Simulation summary

Within r2SCAN+U, Mg2VWO6 in P1 is found to have a formation energy of -2.59 eV per atom.

Within r2SCAN+U, LiCrO2 in Cmc2_1 is found to have a formation energy of -2.38 eV per atom.

Na2HgSe4 in I-42d was studied in r²SCAN, where its formation energy equals -0.59 eV per atom.

LiFe3O5 in P21 was studied in r²SCAN, where its formation energy equals -1.69 eV per atom.